At the DFT-PBEsol level, a two-dimensional structure of ordered InTe0.5Se0.5 shows an electron effective mass m* of 0.17 mₑ.

According to DFT-PBE, BaSrF2Cl2 (Imma, #74) (+1% strain applied along the [010] axis) has a distance from Ba to its farthest first-shell neighbor of 2.681 angstrom and a ⟨ε⊥⟩ of -0.314 %.

According to DFT-PBEsol, HfO2 (P4_2/mnm, #136) (using the NbO2 cell parameters) has a calculated lowest direct band-gap energy E_dir of 3.315 eV. In the lab, unstrained HfO2 (phase not stated) shows a smallest direct gap of 5.9 eV.

At the r2SCAN+D3(BJ) level, ordered In0.5Ga0.5Te (P-6m2, #187) shows a mean atomic volume of 33 Å³/atom.

According to DFT-PBE, MgZn2O3 (Cmc2_1, #36) (under biaxial strain of +1% in the (010) plane) (remark: doubtful) has a harmonic mean of the directional hole effective masses of 0.798 mₑ.

According to DFT-PBEsol, NiAs-type MgS has a relative energy (rocksalt phase = 0) of 28.28 meV atom⁻¹.

According to HSEsol, WS3 (Pm-3m) has a calculated VBM–CBM gap of 0.0 eV.

At the DFT-r2SCAN level, NiPt (P-6m2, #187) shows a net magnetization of 0.6 Bohr magnetons per atom. Experiment gives NiPt (disordered, Fm-3m) a saturation moment per atom of 0.25 μB (disordered, vibrating sample magnetometer).

At the DFT-PBEsol level, BaSrZr2O6 (I-42m, #121) shows a mean atomic volume of 14 Å³/atom.

At the DFT-HSE06 level, alpha-TiNBr (Pmmn) (-4.5% uniaxial strain along [001], other dimensions held) shows a calculated VBM–CBM gap of 1.6 eV.

At the MACE-MPA-0+D3(BJ) (machine-learned potential) level, ScTiTaO6 (P4_2nm, #102) shows a second-order elastic constant C44 of 95.59 GPa and a VRH Poisson's ratio of 0.300.

According to HSE06@PBE, a two-dimensional structure of LaOBiS2 (-1.6% equibiaxial in-plane strain) has a valence band maximum below the vacuum level of 5.4 eV.